DFT results

Calculations on rock salt MgS(001) (slab thickness = 13.1 Å) with DFT-PBE yield an average distance from each atom to its closest neighbor of 2.570 Å, a separation of the film's two opposite outermost atomic planes of 10.60 Å and a smallest interatomic separation of 2.509 Å.